DFT results

1. orthorhombic CaLaGe2 (space group Amm2): r2SCAN bare plasma frequency ωpl 2.75 eV, vF,rms 3.35 ×10⁵ m/s, ρ0λ product 23.7 ×10⁻¹⁶ Ω m², plasma frequency along the direction where it is lowest 2.07 eV, maximum plasma frequency 3.67 eV, product of resistivity and electron mean free path along the most favourable axis 14.8 ×10⁻¹⁶ Ω m²